Relaxed structures from a DFT study of these cases:
- a Si vacancy with added 2 H near the interface of nitrided SiO2 on 4H-SiC(11-20)
- a Si vacancy near the interface of nitrided SiO2 on 4H-SiC(11-20)

They can include metastable forms and reference structures, such as a clean host or a free molecule. Learned potentials proposed many of the starting structures, and made any amorphous part.

A periodic cell (C68H6N12O60Si106, charge +3, net moment 1 μB), relaxed in r2SCAN:
252
Lattice="10.6618 0 0 0 10.0772 0 0.2082 1.0451 27.3764" pbc="T T T"
Si 2.636 0.17 0.589
C 2.728 2.128 0.558
Si 0.954 2.879 0.625
Si 8.017 0.396 0.722
Si 9.955 5.385 0.672
Si 6.195 7.815 0.7
C 6.304 9.687 0.702
Si 6.274 2.851 0.774
Si 4.59 5.283 0.766
Si 0.936 7.841 0.762
N 7.857 2.146 0.911
N 0.878 4.64 0.852
N 6.214 4.603 0.897
N 4.624 7.034 0.909
N 10.011 7.134 0.901
N 1.007 9.603 0.853
C 0.045 2.126 2.132
C 8.937 4.665 2.123
C 3.619 9.657 2.13
Si 0.075 0.238 2.162
Si 5.376 0.262 2.193
C 5.351 2.144 2.246
Si 3.586 2.742 2.191
Si 8.917 2.775 2.166
C 3.585 4.639 2.218
Si 1.823 5.272 2.192
Si 7.168 5.284 2.186
C 1.875 7.152 2.22
C 7.204 7.17 2.151
Si 3.645 7.751 2.199
Si 8.979 7.798 2.171
C 8.963 9.698 2.161
Si 2.72 0.217 3.7
Si 8.07 0.246 3.725
C 2.697 2.116 3.729
Si 0.922 2.75 3.71
C 0.937 4.642 3.749
Si 4.497 5.272 3.749
Si 9.825 5.28 3.712
Si 0.957 7.791 3.742
Si 6.299 7.796 3.72
C 0.94 9.684 3.744
C 6.287 9.688 3.735
C 8.066 2.147 3.752
Si 6.275 2.765 3.752
C 6.287 4.658 3.76
C 4.518 7.173 3.769
C 9.831 7.18 3.751
Si 0.06 0.237 5.271
Si 5.392 0.238 5.263
C 0.053 2.13 5.28
C 5.383 2.131 5.294
Si 3.603 2.749 5.262
Si 8.943 2.759 5.276
C 3.607 4.638 5.294
C 8.942 4.647 5.276
Si 1.83 5.27 5.27
Si 7.168 5.28 5.275
C 1.843 7.167 5.291
C 7.177 7.174 5.279
Si 3.619 7.795 5.278
Si 8.951 7.797 5.272
C 3.614 9.683 5.272
C 8.945 9.684 5.286
C 2.719 2.132 6.83
C 8.049 2.131 6.834
Si 0.943 2.755 6.803
Si 6.274 2.756 6.81
C 0.947 4.642 6.828
C 6.277 4.644 6.831
Si 4.502 5.275 6.811
Si 9.836 5.274 6.799
C 4.507 7.171 6.836
C 9.841 7.168 6.824
Si 0.954 7.793 6.806
Si 6.281 7.796 6.796
C 0.946 9.682 6.836
C 6.275 9.683 6.828
Si 2.72 10.317 6.801
Si 8.052 10.316 6.807
Si 8.94 2.75 8.349
Si 1.839 5.272 8.343
Si 7.173 5.277 8.339
C 7.171 7.172 8.349
Si 3.622 7.8 8.35
Si 8.95 7.787 8.334
Si 5.383 10.312 8.343
C 5.383 2.13 8.371
C 10.714 2.127 8.366
Si 3.607 2.763 8.352
C 3.616 4.649 8.372
C 8.944 4.637 8.362
C 1.851 7.169 8.362
C 3.604 9.69 8.378
C 8.937 9.676 8.375
Si 10.71 10.314 8.355
C 8.039 2.116 9.916
C 2.711 2.152 9.931
Si 0.928 2.75 9.891
Si 6.272 2.767 9.874
C 0.953 4.635 9.905
C 6.285 4.658 9.908
Si 4.51 5.284 9.884
Si 9.84 5.255 9.877
C 4.533 7.181 9.934
C 9.849 7.152 9.886
Si 0.954 7.788 9.866
Si 6.315 7.769 9.883
C 0.926 9.679 9.935
C 6.275 9.661 9.93
Si 2.693 10.338 9.886
Si 8.043 10.305 9.888
N 7.278 7.093 11.262
C 5.382 2.161 11.439
Si 8.911 2.716 11.442
C 8.932 4.613 11.449
Si 1.853 5.263 11.415
Si 7.187 5.311 11.4
C 1.845 7.172 11.418
Si 8.939 7.732 11.383
Si 3.593 7.849 11.392
Si 5.325 10.345 11.372
C 10.692 2.106 11.455
Si 3.59 2.793 11.46
C 3.658 4.7 11.463
C 8.902 9.621 11.473
C 3.566 9.723 11.465
Si 10.692 10.289 11.468
Si 9.875 5.211 12.939
C 9.852 7.108 12.929
Si 0.889 2.708 13.004
Si 6.263 2.813 12.958
C 0.964 4.61 12.977
C 6.342 4.742 13.025
Si 4.56 5.349 13.003
C 4.639 7.352 13.019
Si 0.975 7.76 12.953
C 6.153 9.547 13.02
Si 7.992 10.203 12.969
Si 2.666 10.359 13.004
C 7.979 2.045 13.056
C 2.666 2.158 13.066
C 5.811 8.142 13.088
C 0.918 9.642 13.091
N 2.025 7.099 14.213
N 10.566 1.944 14.331
N 5.227 2.188 14.253
N 3.549 4.678 14.302
Si 5.215 10.531 14.348
Si 1.92 5.358 14.402
Si 8.882 7.49 14.445
N 8.926 9.448 14.435
Si 8.998 2.705 14.519
Si 3.633 2.933 14.488
Si 7.372 5.409 14.492
Si 3.535 7.87 14.519
C 9.072 4.578 14.564
C 3.586 9.73 14.553
Si 10.666 10.295 14.588
H 8.46 9.698 15.313
H 3.053 10.111 15.432
H 6.848 1.261 15.622
O 6.414 10.45 15.639
O 1.011 5.094 15.738
H 8.386 2.183 15.79
O 6.513 5.067 15.817
O 9.759 7.011 15.752
O 4.189 7.282 15.864
O 3.184 2.578 16.02
Si 10.073 5.391 15.966
O 0.414 9.871 16.102
O 4.188 4.733 17.116
Si 5.767 5.107 17.247
Si 6.339 10.054 17.329
O 9.591 4.96 17.429
Si 4.582 7.582 17.409
O 5.049 9.152 17.419
Si 3.34 3.391 17.455
O 7.731 9.352 17.591
O 5.835 6.634 17.772
Si 0.537 10.006 17.76
O 6.36 1.454 17.859
O 0.393 1.49 18.086
O 1.895 3.614 18.092
O 6.444 4.036 18.234
O 1.963 9.477 18.284
O 3.366 7.357 18.412
O 10.053 9.173 18.546
O 4.228 2.6 18.562
Si 5.824 2.658 18.812
Si 0.956 2.673 19.041
Si 9.892 5.014 19.036
Si 8.522 9.291 19.052
O 0.438 6.06 19.314
Si 2.744 8.527 19.362
O 10.337 3.534 19.502
O 7.868 8.023 19.779
O 8.607 5.507 19.884
O 8.237 10.625 19.913
O 4.016 9.271 20.017
O 1.837 2.115 20.253
O 6.336 2.398 20.285
O 1.779 7.935 20.5
Si 0.655 6.803 20.755
Si 8.42 6.866 20.781
Si 7.222 1.231 21.009
O 9.888 7.434 21.199
O 6.158 10.156 21.428
Si 4.58 9.755 21.473
O 3.746 1.01 21.788
Si 2.353 1.811 21.754
O 1.03 5.723 21.891
O 7.451 6.623 22.025
O 8.099 1.956 22.142
O 1.177 0.95 22.459
O 4.32 8.558 22.511
O 2.66 3.148 22.609
O 9.706 4.116 22.647
O 7.024 4.212 22.928
Si 8.354 3.285 23.065
Si 0.198 5.16 23.177
Si 6.84 5.784 23.301
O 5.306 6.293 23.555
Si 4.947 7.87 23.841
O 10.188 6.375 23.968
O 6.398 8.532 24.04
Si 1.02 10.834 24.065
Si 2.333 3.384 24.185
O 1.243 4.558 24.235
O 10.131 10.714 24.425
O 1.915 9.583 24.515
O 8.604 2.795 24.589
O 7.702 5.979 24.662
O 1.644 2.059 24.8
O 8.887 8.264 25.045
O 7.559 10.53 25.011
O 3.623 3.723 25.077
Si 9.104 6.666 25.113
O 4.011 8.22 25.124
Si 8.901 1.327 25.198
Si 7.431 8.939 25.189
Si 2.853 9.168 25.763
Si 4.054 3.986 26.607
O 9.541 6.122 26.575
O 6.9 8.397 26.612
O 3.396 10.486 26.612
O 9.18 1.3 26.785
O 5.605 3.466 26.829
H 0.409 3.61 26.774
O 4.117 5.614 26.838
O 1.892 8.364 26.792
H 5.973 11.083 27.188

A periodic cell (C68H6N12O60Si106, charge +3, net moment 1 μB), relaxed in r2SCAN:
252
Lattice="10.6618 0 0 0 10.0772 0 0.2082 1.0451 27.3764" pbc="T T T"
Si 2.631 0.176 0.589
C 2.724 2.134 0.559
Si 0.949 2.884 0.625
Si 8.014 0.402 0.719
Si 9.949 5.391 0.671
Si 6.191 7.822 0.7
C 6.3 9.693 0.701
Si 6.27 2.857 0.774
Si 4.587 5.29 0.768
Si 0.93 7.847 0.761
N 7.854 2.152 0.909
N 0.873 4.646 0.85
N 6.211 4.609 0.897
N 4.621 7.041 0.909
N 10.007 7.14 0.9
N 1.003 9.61 0.852
C 0.042 2.132 2.133
C 8.933 4.671 2.122
C 3.616 9.663 2.129
Si 0.072 0.244 2.162
Si 5.373 0.268 2.192
C 5.348 2.15 2.245
Si 3.583 2.748 2.192
Si 8.913 2.781 2.165
C 3.581 4.645 2.218
Si 1.819 5.277 2.191
Si 7.165 5.289 2.187
C 1.871 7.158 2.218
C 7.201 7.176 2.15
Si 3.641 7.757 2.199
Si 8.975 7.803 2.17
C 8.96 9.704 2.158
Si 2.717 0.222 3.7
Si 8.067 0.252 3.724
C 2.694 2.121 3.73
Si 0.919 2.755 3.71
C 0.934 4.647 3.747
Si 4.494 5.278 3.749
Si 9.822 5.286 3.712
C 9.828 7.186 3.749
Si 0.954 7.797 3.741
Si 6.295 7.801 3.72
C 0.937 9.689 3.743
C 6.284 9.693 3.733
C 8.063 2.153 3.752
Si 6.272 2.77 3.752
C 6.283 4.663 3.759
C 4.515 7.178 3.769
Si 0.057 0.243 5.27
Si 5.39 0.243 5.261
C 0.051 2.135 5.279
C 5.381 2.136 5.294
Si 3.6 2.754 5.263
Si 8.94 2.764 5.275
C 3.604 4.644 5.294
C 8.939 4.652 5.275
Si 1.827 5.276 5.269
Si 7.165 5.285 5.275
C 1.841 7.172 5.29
C 7.174 7.179 5.278
Si 3.617 7.8 5.278
Si 8.948 7.802 5.27
C 3.611 9.688 5.272
C 8.943 9.69 5.284
C 2.718 2.137 6.831
C 8.047 2.136 6.833
Si 0.941 2.759 6.803
Si 6.271 2.761 6.811
C 0.944 4.646 6.827
C 6.275 4.649 6.831
Si 4.5 5.279 6.811
Si 9.834 5.279 6.798
C 4.505 7.176 6.837
C 9.838 7.173 6.823
Si 0.952 7.798 6.805
Si 6.279 7.802 6.796
C 0.944 9.687 6.835
C 6.273 9.688 6.824
Si 2.718 10.322 6.801
Si 8.05 10.321 6.805
Si 8.938 2.754 8.35
Si 1.837 5.277 8.34
Si 7.171 5.281 8.338
C 7.169 7.176 8.348
Si 8.948 7.792 8.332
Si 5.382 10.317 8.341
C 5.382 2.135 8.372
C 10.713 2.132 8.365
Si 3.607 2.766 8.354
C 8.942 4.641 8.36
C 3.614 4.654 8.373
C 1.848 7.173 8.361
Si 3.62 7.805 8.35
C 3.602 9.694 8.378
C 8.935 9.681 8.372
Si 10.708 10.319 8.353
C 8.039 2.121 9.916
C 2.712 2.156 9.933
Si 0.927 2.753 9.891
Si 6.271 2.77 9.879
C 0.951 4.639 9.901
C 6.283 4.662 9.907
Si 4.51 5.287 9.884
Si 9.837 5.26 9.875
C 4.532 7.185 9.937
C 9.846 7.157 9.884
Si 0.951 7.794 9.863
Si 6.313 7.777 9.881
C 0.926 9.683 9.932
C 6.272 9.668 9.922
Si 2.692 10.342 9.888
Si 8.042 10.311 9.886
N 7.273 7.098 11.262
C 5.385 2.165 11.445
Si 8.908 2.718 11.448
C 8.93 4.618 11.446
Si 1.851 5.266 11.406
Si 7.185 5.312 11.398
C 1.844 7.175 11.417
Si 8.936 7.741 11.381
Si 3.591 7.855 11.39
Si 5.327 10.348 11.372
C 10.693 2.11 11.451
Si 3.595 2.791 11.462
C 3.656 4.702 11.466
C 8.903 9.629 11.468
C 3.564 9.726 11.468
Si 10.691 10.293 11.465
Si 9.868 5.217 12.937
C 9.851 7.116 12.927
Si 0.965 7.771 12.944
Si 0.886 2.701 13.003
Si 6.266 2.8 12.982
C 0.956 4.606 12.961
C 6.342 4.743 13.029
Si 4.567 5.355 12.992
C 4.646 7.356 13.04
C 6.155 9.552 12.972
Si 7.99 10.214 12.967
Si 2.676 10.359 13.017
C 7.987 2.053 13.056
C 2.67 2.163 13.072
C 5.832 8.161 13.071
C 0.92 9.649 13.092
N 2.021 7.097 14.211
N 10.573 1.951 14.326
N 5.231 2.175 14.271
N 3.552 4.705 14.319
Si 1.896 5.348 14.37
Si 8.882 7.517 14.442
N 8.924 9.461 14.427
Si 5.292 10.508 14.416
Si 8.991 2.699 14.544
Si 3.651 2.926 14.484
Si 7.387 5.435 14.474
Si 3.513 7.895 14.463
C 9.071 4.586 14.563
C 3.606 9.724 14.57
Si 10.656 10.304 14.587
H 8.405 9.739 15.269
H 3.067 10.103 15.447
O 6.393 10.138 15.544
O 1.012 5.107 15.728
O 9.76 7.025 15.747
H 8.422 2.184 15.813
O 6.503 5.162 15.806
O 3.177 2.618 16.018
Si 10.068 5.405 15.958
H 3.916 6.189 15.989
O 4.088 7.179 15.958
O 0.416 9.877 16.1
O 4.216 4.785 17.092
Si 6.375 10.054 17.156
Si 5.83 5.103 17.261
Si 3.351 3.42 17.444
O 9.602 4.98 17.429
O 5.064 9.149 17.473
Si 4.642 7.622 17.587
O 7.736 9.346 17.575
O 6.339 1.443 17.739
O 5.866 6.622 17.827
Si 0.537 10.007 17.755
O 0.454 1.497 18.083
O 1.918 3.658 18.102
O 6.491 4.006 18.199
O 1.956 9.431 18.269
O 4.253 2.643 18.531
O 3.393 7.342 18.516
O 10.051 9.192 18.549
Si 5.857 2.607 18.738
Si 0.986 2.691 19.041
Si 9.9 5.022 19.036
Si 8.505 9.292 19.026
O 0.437 6.077 19.327
Si 2.714 8.547 19.41
O 10.357 3.542 19.491
O 7.864 8.016 19.761
O 8.607 5.504 19.881
O 8.242 10.614 19.912
O 3.975 9.317 20.045
O 6.342 2.361 20.221
O 1.87 2.138 20.253
O 1.748 7.957 20.541
Si 0.635 6.81 20.777
Si 8.404 6.867 20.774
Si 7.221 1.223 20.991
O 9.865 7.431 21.216
O 6.157 10.158 21.435
Si 4.575 9.782 21.496
O 3.761 1.044 21.828
Si 2.363 1.837 21.764
O 1.02 5.725 21.902
O 7.424 6.622 22.009
O 8.081 1.971 22.124
O 1.183 0.969 22.454
O 4.31 8.571 22.517
O 2.648 3.179 22.616
O 9.689 4.124 22.645
O 7.006 4.218 22.925
Si 8.336 3.29 23.058
Si 0.181 5.161 23.185
Si 6.825 5.79 23.296
O 5.291 6.3 23.553
Si 4.937 7.877 23.845
O 10.176 6.382 23.97
O 6.39 8.535 24.04
Si 1.016 10.844 24.06
Si 2.322 3.398 24.194
O 1.219 4.559 24.25
O 10.126 10.727 24.413
O 1.907 9.59 24.511
O 8.588 2.798 24.58
O 7.691 5.988 24.655
O 1.644 2.063 24.801
O 8.88 8.27 25.046
O 7.552 10.534 25.006
O 3.614 3.738 25.081
Si 9.092 6.673 25.115
O 4.003 8.227 25.126
Si 8.893 1.333 25.191
Si 7.423 8.944 25.189
Si 2.844 9.176 25.762
Si 4.05 3.994 26.611
O 9.529 6.127 26.576
O 6.893 8.403 26.612
O 3.389 10.493 26.61
O 9.173 1.307 26.778
O 5.6 3.474 26.829
H 0.405 3.613 26.775
O 4.112 5.622 26.84
O 1.884 8.371 26.789
H 5.969 11.088 27.187

A periodic cell (C68H6N12O60Si106, charge +3, net moment 1 μB), relaxed in r2SCAN:
252
Lattice="10.6618 0 0 0 10.0772 0 0.2082 1.0451 27.3764" pbc="T T T"
Si 2.634 0.18 0.59
C 2.726 2.141 0.561
Si 0.952 2.892 0.628
Si 8.014 0.409 0.722
Si 9.952 5.398 0.672
Si 6.194 7.829 0.701
C 6.301 9.701 0.7
Si 6.273 2.866 0.776
Si 4.589 5.298 0.77
Si 0.931 7.854 0.766
N 7.857 2.16 0.909
N 6.213 4.618 0.898
N 0.876 4.654 0.852
N 4.622 7.05 0.909
N 10.007 7.147 0.9
N 1.004 9.616 0.851
C 0.043 2.141 2.133
C 8.935 4.68 2.123
C 3.617 9.672 2.13
Si 0.073 0.253 2.162
Si 5.374 0.277 2.193
C 5.35 2.16 2.246
Si 3.584 2.757 2.194
Si 8.915 2.79 2.166
C 3.583 4.654 2.22
Si 1.82 5.287 2.193
Si 7.166 5.299 2.188
C 1.872 7.167 2.221
C 7.202 7.186 2.152
Si 3.643 7.767 2.2
Si 8.976 7.813 2.171
C 8.961 9.713 2.16
Si 2.717 0.234 3.7
Si 8.068 0.263 3.725
C 2.695 2.132 3.731
Si 0.92 2.767 3.712
C 0.935 4.659 3.749
Si 9.823 5.297 3.713
C 9.829 7.197 3.75
Si 0.955 7.809 3.743
Si 6.296 7.813 3.72
C 0.937 9.701 3.743
C 6.285 9.705 3.733
C 8.065 2.164 3.752
Si 6.273 2.782 3.754
C 6.285 4.675 3.76
Si 4.495 5.289 3.751
C 4.516 7.189 3.769
Si 0.058 0.256 5.27
Si 5.39 0.256 5.262
C 0.051 2.149 5.28
C 5.381 2.15 5.295
Si 3.601 2.768 5.264
Si 8.94 2.777 5.277
C 3.605 4.657 5.295
C 8.94 4.665 5.275
Si 1.828 5.289 5.271
Si 7.166 5.298 5.276
C 1.841 7.186 5.291
C 7.175 7.192 5.278
Si 3.617 7.814 5.278
Si 8.949 7.816 5.271
C 3.612 9.702 5.271
C 8.943 9.703 5.283
Si 2.718 0.259 6.801
C 2.717 2.152 6.831
C 8.047 2.151 6.833
Si 0.941 2.774 6.805
Si 6.272 2.776 6.812
C 0.944 4.661 6.828
C 6.275 4.664 6.831
Si 4.5 5.295 6.812
Si 9.833 5.295 6.799
C 4.505 7.191 6.836
C 9.838 7.188 6.823
Si 0.952 7.814 6.805
Si 6.279 7.817 6.795
C 0.944 9.702 6.834
C 6.273 9.704 6.824
Si 8.051 10.336 6.805
Si 1.836 5.294 8.342
Si 7.171 5.299 8.338
C 7.168 7.194 8.346
Si 3.619 7.823 8.348
Si 8.948 7.811 8.333
Si 5.383 10.333 8.341
C 10.713 2.149 8.367
C 5.381 2.151 8.373
Si 3.606 2.783 8.354
Si 8.937 2.771 8.352
C 3.614 4.671 8.374
C 8.942 4.659 8.361
C 1.849 7.19 8.36
C 3.603 9.711 8.376
C 8.935 9.699 8.368
Si 10.708 10.335 8.353
C 8.038 2.141 9.917
C 2.711 2.175 9.932
Si 0.924 2.77 9.895
Si 6.273 2.786 9.878
C 0.95 4.657 9.903
C 6.28 4.678 9.908
Si 4.508 5.307 9.883
Si 9.836 5.28 9.876
C 4.531 7.204 9.934
C 9.846 7.176 9.886
Si 0.949 7.814 9.86
Si 6.314 7.797 9.879
C 0.927 9.703 9.929
C 6.273 9.686 9.92
Si 8.045 10.328 9.888
Si 2.692 10.36 9.886
N 7.277 7.116 11.253
C 5.381 2.182 11.447
C 8.931 4.637 11.447
Si 1.845 5.285 11.409
Si 7.192 5.338 11.386
C 1.84 7.194 11.416
Si 8.935 7.775 11.382
Si 3.587 7.881 11.382
Si 5.335 10.363 11.375
C 10.694 2.128 11.455
Si 8.908 2.732 11.453
Si 3.592 2.811 11.459
C 3.652 4.722 11.468
C 8.895 9.657 11.455
C 3.569 9.75 11.465
Si 10.687 10.307 11.467
Si 9.867 5.248 12.935
C 9.837 7.134 12.936
Si 0.957 7.809 12.935
Si 0.874 2.71 13.018
Si 6.279 2.819 12.958
C 0.954 4.625 12.969
C 6.339 4.769 13.027
Si 4.561 5.389 12.982
C 4.641 7.388 13.034
C 6.164 9.579 12.984
Si 8.038 10.206 13.029
Si 2.669 10.383 13.01
C 7.99 2.073 13.057
C 2.671 2.189 13.069
C 5.824 8.198 13.066
C 0.926 9.68 13.088
N 2.014 7.131 14.206
N 10.562 1.963 14.339
N 5.255 2.257 14.306
N 3.554 4.745 14.338
Si 1.884 5.385 14.372
Si 7.424 5.515 14.412
Si 3.502 7.943 14.43
N 8.971 9.485 14.372
Si 5.303 10.55 14.418
Si 8.99 2.72 14.542
Si 3.635 2.958 14.472
Si 8.966 7.715 14.473
C 9.065 4.62 14.557
C 3.612 9.768 14.564
Si 10.577 10.286 14.59
H 3.056 10.139 15.434
H 6.213 3.83 15.499
O 6.405 10.208 15.533
O 1.002 5.149 15.734
H 8.39 2.268 15.82
O 6.449 4.742 15.808
O 9.762 7.075 15.761
Si 10.055 5.45 15.946
H 3.901 6.216 15.893
O 4.095 7.194 15.912
O 3.17 2.623 16.007
O 0.445 9.851 16.083
Si 6.444 10.068 17.126
O 4.18 4.747 17.163
Si 5.767 5.021 17.353
O 9.565 5.001 17.407
O 5.135 9.139 17.441
Si 3.313 3.361 17.461
Si 4.711 7.62 17.506
O 5.96 6.59 17.598
O 7.77 9.343 17.59
O 6.373 1.454 17.743
Si 0.561 9.931 17.73
O 0.499 1.413 18.105
O 1.886 3.613 18.108
O 1.983 9.316 18.222
O 6.433 3.99 18.339
O 4.225 2.559 18.526
O 3.532 7.292 18.508
O 10.08 9.139 18.564
Si 5.822 2.535 18.791
Si 0.958 2.637 19.047
Si 9.883 4.982 19.013
Si 8.531 9.262 19.033
O 0.45 5.997 19.315
O 10.302 3.479 19.433
Si 2.768 8.476 19.378
O 7.876 7.98 19.756
O 8.607 5.471 19.879
O 8.256 10.571 19.942
O 3.991 9.286 20.037
O 1.849 2.145 20.279
O 6.295 2.27 20.268
O 1.807 7.857 20.497
Si 0.661 6.747 20.755
Si 8.426 6.839 20.772
Si 7.224 1.157 21.023
O 9.899 7.394 21.187
Si 4.574 9.743 21.498
O 6.165 10.088 21.468
O 3.766 1.017 21.805
Si 2.369 1.816 21.775
O 1.029 5.675 21.897
O 7.452 6.603 22.015
O 8.075 1.937 22.139
O 1.193 0.948 22.468
O 4.29 8.542 22.526
O 2.672 3.151 22.631
O 9.689 4.093 22.635
O 7.009 4.2 22.92
Si 8.335 3.267 23.058
Si 0.18 5.129 23.181
Si 6.835 5.773 23.297
O 5.301 6.284 23.549
Si 4.936 7.858 23.852
O 10.175 6.355 23.958
O 6.386 8.522 24.043
Si 1.027 10.827 24.074
Si 2.331 3.379 24.204
O 1.213 4.528 24.25
O 10.136 10.717 24.426
O 1.917 9.571 24.519
O 8.591 2.787 24.583
O 7.695 5.966 24.659
O 1.661 2.043 24.815
O 8.88 8.253 25.029
O 7.56 10.521 24.998
O 3.618 3.741 25.087
Si 9.097 6.657 25.109
O 4.009 8.21 25.138
Si 8.898 1.323 25.196
Si 7.426 8.933 25.186
Si 2.854 9.166 25.773
Si 4.053 4.001 26.616
O 9.539 6.128 26.574
O 6.904 8.404 26.616
O 3.394 10.488 26.615
O 9.172 1.305 26.782
O 5.603 3.481 26.83
H 0.409 3.621 26.776
O 4.115 5.629 26.842
O 1.888 8.367 26.799
H 5.97 11.096 27.186
